Simulation summary

Compound; Symmetry; System; Method; Result
CaFe2(P2O7)2; P-1; (112) surface, ending in O over O and O; r²SCAN+U; out-of-plane displacement of outer oxygen atoms (positive away from the slab centre) 0.46 Å
(10-10) Nb3FeS6 surface; P6322, No. 182; top layer FeNb2S4, then FeNb2S4; DFT-r2SCAN; WF 4.5 eV